Calculated properties

K₈Na₂S₅ (I4/m) by DFT (r2SCAN) -> formation enthalpy -1.24 eV atom⁻¹
Li₈Fe₃Pd₉ (Pmmm) by DFT (r2SCAN) -> calculated density 7.30 g/cm^3, energy relative to the most stable decomposition products 41 meV/atom, cohesive energy per atom 3.48 eV atom⁻¹, N(E_F) 0.31 per eV per atom
ZrMn₂Fe₄Ga₆ (Immm) by DFT (r2SCAN) -> formation enthalpy -0.27 eV atom⁻¹
K₄Mn₃F₁₂ (Cmmm) by r²SCAN+U -> calculated band-gap energy 1.35 eV
MgFe(CO₃)₂ (R3̄) by r²SCAN+U -> maximum local magnetic moment 3.51 Bohr magnetons, magnetic polarization J 0.49 T, energy of the lowest non-ferromagnetic order relative to the ferromagnetic state 0.0 meV per magnetic atom
defect chalcopyrite MgGa₂Se₄ by rev-vdW-DF2 -> average volume per atom 25.5 Å^3/atom
TlCuTe (P4/nmm) by hybrid DFT (HSE06) -> calculated minimum vertical gap between the valence and conduction bands 1.64 eV
TiMn₂Si₆ (C222), ISPIN = 1 by DFT (r2SCAN) -> formation enthalpy -0.24 eV atom⁻¹
AgIn₃Sb₂Te₂ (Cm) by r²SCAN+rVV10 -> bulk modulus B_0 43 GPa
(POCl₃)(Cl₂) (Cm) by r²SCAN+D4 -> magnetic moment per atom 0.00 μB/atom
Na₂MgS₂ (P3̄m1) by PBE0 -> E_g^PBE0 4.09 eV
LaCN₂ (R3̄m) by r²SCAN+rVV10 -> average volume per atom 16.3 Å^3/atom